First-principles data

Formula  Symmetry  Method  Result
Li5Ni3N3  P-62m  DFT (r2SCAN)  closest Ni–N contact distance 1.72 Å; closest Li–N contact distance 2.06 Å
hexagonal K$_{2}$Si$_{4}$O$_{9}$  P6$_{3}$/m, no. 176  DFT (r2SCAN)  closest Si–O contact distance 1.60 Å; closest K–O contact distance 2.78 Å
orthorhombic BaTa$_{2}$O$_{6}$  Pmma, no. 51  DFT (r2SCAN)  closest Ta–O contact distance 1.94 Å; closest Ba–O contact distance 2.79 Å
monoclinic Li$_{2}$Sn(OH)$_{6}$  P2$_{1}$/c, no. 14  DFT (r2SCAN)  closest O–H contact distance 0.97 Å; closest Li–O contact distance 1.92 Å; closest Sn–O contact distance 2.05 Å